DFT results

Within r2SCAN meta-GGA, TaV$_2$Sb (space group Ama2, No. 40) is found to have an elastic modulus c$_{44}$ of 120 GPa, an elastic modulus c$_{55}$ of 70.4 GPa and an elastic modulus c$_{66}$ of 75.0 GPa. Within r2SCAN+U, Ba$_3$Cr$_2$O$_8$ (space group C2, No. 5) is found to have an elastic modulus c$_{44}$ of 35.4 GPa, an elastic modulus c$_{55}$ of 37.2 GPa, an elastic modulus c$_{66}$ of 32.7 GPa, an elastic modulus c$_{15}$ of 4.5 GPa, an elastic modulus c$_{25}$ of -6.9 GPa and an elastic modulus c$_{35}$ of 0.5 GPa. Within r2SCAN meta-GGA, YPtAl$_2$ (space group Cmcm, No. 63) is found to have an elastic modulus c$_{11}$ of 211 GPa, an elastic modulus c$_{12}$ of 71.5 GPa, an elastic modulus c$_{13}$ of 103 GPa, an elastic modulus c$_{22}$ of 160 GPa, an elastic modulus c$_{23}$ of 43.4 GPa and an elastic modulus c$_{33}$ of 163 GPa. Mo2O2(PO4)(P2O7) (space group P-1) was studied in r2SCAN+U, where its elastic modulus c$_{45}$ equals 0.2 GPa, its elastic modulus c$_{46}$ equals 1.3 GPa and its elastic modulus c$_{56}$ equals -0.4 GPa. Within r2SCAN meta-GGA, Ca$_2$Ni$_2$In (space group C2/c, No. 15) is found to have an elastic modulus c$_{11}$ of 99.8 GPa, an elastic modulus c$_{12}$ of 36.6 GPa, an elastic modulus c$_{13}$ of 53.0 GPa, an elastic modulus c$_{22}$ of 87.5 GPa, an elastic modulus c$_{23}$ of 42.8 GPa and an elastic modulus c$_{33}$ of 105 GPa. C$_{24}$H$_{18}$Cl$_4$Mn$_2$N$_{12}$ (space group P-1, No. 2) was studied in r2SCAN+rVV10, where its elastic modulus c$_{24}$ equals 1.6 GPa, its elastic modulus c$_{25}$ equals 1.0 GPa, its elastic modulus c$_{26}$ equals -0.1 GPa, its elastic modulus c$_{34}$ equals 0.5 GPa, its elastic modulus c$_{35}$ equals 5.9 GPa and its elastic modulus c$_{36}$ equals -1.4 GPa. Within r2SCAN meta-GGA, ScP$_3$O$_9$ (space group Cc, No. 9) is found to have an elastic modulus c$_{44}$ of 39.7 GPa, an elastic modulus c$_{55}$ of 38.3 GPa, an elastic modulus c$_{66}$ of 52.2 GPa, an elastic modulus c$_{15}$ of -16.5 GPa, an elastic modulus c$_{25}$ of -4.4 GPa and an elastic modulus c$_{35}$ of -3.5 GPa. Within r2SCAN+rVV10, WMoTeSe$_2$S (space group P3m1, No. 156) is found to have an elastic modulus c$_{11}$ of 187 GPa, an elastic modulus c$_{12}$ of 46.9 GPa, an elastic modulus c$_{13}$ of 11.5 GPa, an elastic modulus c$_{33}$ of 50.2 GPa, an elastic modulus c$_{44}$ of 15.9 GPa and an elastic modulus c$_{14}$ of -0.1 GPa. Within r2SCAN meta-GGA, TaNb$_2$C$_2$ (space group Immm, No. 71) is found to have an elastic modulus c$_{44}$ of 95.2 GPa, an elastic modulus c$_{55}$ of 158 GPa and an elastic modulus c$_{66}$ of 128 GPa. La$_2$As$_4$O$_9$ (space group P-1, No. 2) was studied in r2SCAN meta-GGA, where its elastic modulus c$_{44}$ equals 21.0 GPa, its elastic modulus c$_{55}$ equals 11.6 GPa, its elastic modulus c$_{66}$ equals 28.8 GPa, its elastic modulus c$_{14}$ equals -2.8 GPa, its elastic modulus c$_{15}$ equals 1.5 GPa and its elastic modulus c$_{16}$ equals -2.5 GPa. Ba$_4$AsP (space group P4/mmm, No. 123) was studied in r2SCAN+rVV10, where its elastic modulus c$_{11}$ equals 45.5 GPa, its elastic modulus c$_{12}$ equals 30.0 GPa, its elastic modulus c$_{13}$ equals 15.8 GPa, its elastic modulus c$_{33}$ equals 60.4 GPa, its elastic modulus c$_{44}$ equals 7.6 GPa and its elastic modulus c$_{66}$ equals 21.4 GPa. C$_{12}$H$_8$IN$_3$ (space group P-1, No. 2) was studied in r2SCAN+rVV10, where its elastic modulus c$_{45}$ equals -1.1 GPa, its elastic modulus c$_{46}$ equals 0.2 GPa and its elastic modulus c$_{56}$ equals 0.8 GPa. YAgTeS (space group P2$_1$, No. 4) was studied in r2SCAN+rVV10, where its elastic modulus c$_{44}$ equals 39.8 GPa, its elastic modulus c$_{55}$ equals 30.4 GPa, its elastic modulus c$_{66}$ equals 31.1 GPa, its elastic modulus c$_{15}$ equals -2.2 GPa, its elastic modulus c$_{25}$ equals 2.3 GPa and its elastic modulus c$_{35}$ equals -6.4 GPa. Within r2SCAN meta-GGA, Ba$_4$Mg$_3$Ag$_2$ (space group C2/m, No. 12) is found to have an elastic modulus c$_{11}$ of 19.5 GPa, an elastic modulus c$_{12}$ of 17.3 GPa, an elastic modulus c$_{13}$ of 9.3 GPa, an elastic modulus c$_{22}$ of 27.9 GPa, an elastic modulus c$_{23}$ of 11.5 GPa and an elastic modulus c$_{33}$ of 25.8 GPa. Within r2SCAN+rVV10, AgSbH$_2$Cl$_8$ (space group C2/m, No. 12) is found to have an elastic modulus c$_{46}$ of -0.2 GPa. C6H5IN2O2 (space group P-1) was studied in r2SCAN+rVV10, where its elastic modulus c$_{11}$ equals 21.0 GPa, its elastic modulus c$_{12}$ equals 9.8 GPa, its elastic modulus c$_{13}$ equals 11.6 GPa, its elastic modulus c$_{22}$ equals 18.3 GPa, its elastic modulus c$_{23}$ equals 20.0 GPa and its elastic modulus c$_{33}$ equals 52.0 GPa. Zr3Pd2Si4 (space group C2/m) was studied in r2SCAN meta-GGA, where its elastic modulus c$_{46}$ equals -7.0 GPa. Sr$_3$CaCu$_4$O$_8$ (space group Pmmm, No. 47) was studied in r2SCAN meta-GGA, where its elastic modulus c$_{44}$ equals 119 GPa, its elastic modulus c$_{55}$ equals 48.5 GPa and its elastic modulus c$_{66}$ equals 52.7 GPa. Within r2SCAN meta-GGA, MgIr$_2$Al (space group Fm-3m, No. 225) is found to have an elastic modulus c$_{11}$ of 360 GPa, an elastic modulus c$_{12}$ of 133 GPa and an elastic modulus c$_{44}$ of 126 GPa. monoclinic ilvaite CaFe$_3$Si$_2$O$_8$(OH) was studied in r2SCAN+U, where its elastic modulus c$_{11}$ equals 189 GPa, its elastic modulus c$_{12}$ equals 88.0 GPa, its elastic modulus c$_{13}$ equals 93.1 GPa, its elastic modulus c$_{22}$ equals 285 GPa, its elastic modulus c$_{23}$ equals 90.1 GPa and its elastic modulus c$_{33}$ equals 234 GPa. Y6SiAs2Te3 (space group C2/m) was studied in r2SCAN+rVV10, where its elastic modulus c$_{11}$ equals 163 GPa, its elastic modulus c$_{12}$ equals 23.6 GPa, its elastic modulus c$_{13}$ equals 30.3 GPa, its elastic modulus c$_{22}$ equals 133 GPa, its elastic modulus c$_{23}$ equals 61.9 GPa and its elastic modulus c$_{33}$ equals 125 GPa. Within r2SCAN+rVV10, C$_5$H$_{13}$ClN$_2$O$_2$ (space group P2$_1$, No. 4) is found to have an elastic modulus c$_{11}$ of 41.5 GPa, an elastic modulus c$_{12}$ of 17.3 GPa, an elastic modulus c$_{13}$ of 15.2 GPa, an elastic modulus c$_{22}$ of 35.6 GPa, an elastic modulus c$_{23}$ of 17.6 GPa and an elastic modulus c$_{33}$ of 34.2 GPa. PaO(AsO$_4$) (space group C2/c, No. 15) was studied in r2SCAN meta-GGA, where its elastic modulus c$_{11}$ equals 174 GPa, its elastic modulus c$_{12}$ equals 26.7 GPa, its elastic modulus c$_{13}$ equals 76.3 GPa, its elastic modulus c$_{22}$ equals 18.9 GPa, its elastic modulus c$_{23}$ equals 7.6 GPa and its elastic modulus c$_{33}$ equals 145 GPa. NaDyNiWO$_6$ (space group P2$_1$, No. 4) was studied in r2SCAN+U, where its elastic modulus c$_{44}$ equals 74.4 GPa, its elastic modulus c$_{55}$ equals 70.8 GPa, its elastic modulus c$_{66}$ equals 79.6 GPa, its elastic modulus c$_{15}$ equals 4.7 GPa, its elastic modulus c$_{25}$ equals -2.7 GPa and its elastic modulus c$_{35}$ equals 11.6 GPa.